DFT results

Compound, Space group, System, Method, Remark, Result
AgCuZnSnTe4, I-4, (112)-oriented surface, RPBE, relaxed again to a volume 9% larger than its try's, DFT-RPBE adsorption energy E_ads of H -0.31 eV
Ni5Si3, P63/mcm, "(0001)-oriented surface, no spin", DFT (r2SCAN), -, E_vac − EF 4.33 eV
CoAs2, P21/c, -, DFT (r2SCAN), -, net spin moment 0.00 μB/atom
Sr2MgGe2O7 melilite, -, -, "the study of doping limits (r2SCAN, against HSE06's band edges)", -, "lowest Fermi level attainable by p-type doping, referenced to the VBM 2.03 eV; upper limit of the Fermi level under n-type doping, measured down from the CBM 0.35 eV"
Ba2PbB6O12, R-3c, -, r2SCAN+rVV10, -, ρ_calc 4.48 g/cm3; E_compound − E_competing phases 28 meV atom⁻¹; E_coh per atom 6.50 eV atom⁻¹
Mg3Al2N4, C2/c, neutral N monovacancy, DFT (r2SCAN), -, net moment change per monovacancy (ΔM_vac) 1 μ_B
DyPd4P3, P4/mmm, -, DFT (r2SCAN), 4f moments left out, net spin moment 0.00 μB/atom
Ga8BiSb7, F-43m, (331)-oriented surface, r2SCAN+rVV10, may be polar, γ_surf 0.79 J/m2
Co11Ga24Al, I4/mmm, -, DFT (r2SCAN), -, theoretical band gap 0.00 eV
In2SbAs, P-4m2, interstitial Co, "the study of a defect (r2SCAN+rVV10, against HSE06's band edges)", -, E_f(defect) at EF = (EV + EC)/2 for the most favorable chemical potentials 1.64 eV; midgap interstitial formation energy E_form relative to the elemental phase 1.64 eV
LTT La2NiO4, -, -, r2SCAN+U, -, bulk modulus B 137 GPa
Y2NpRu3, P63/mmc, (10-12)-oriented surface, DFT (r2SCAN), -, adsorption energy of intact H2O (r²SCAN) -1.00 eV